hexagonal La2O3 in P-3m1, Y on La's site next to Zr on La's site, charge +1, on the O site with 4 La at 2.37 to 2.45 Å
functional: r2SCAN
remark: such values missed their lab check, which had only other elements
initial-state La 3d core-level binding energy shift relative to the pristine crystal for an atom 3.1 Å from the defect center: 0.05 eV
initial-state La 3d core-level binding-energy shift relative to the perfect crystal, averaged over 2 atoms 3.6 Å from the defect center: 0.11 eV
initial-state La 3d core-level binding-energy shift relative to the perfect crystal, averaged over 2 atoms 4.3 Å from the defect center: 0.29 eV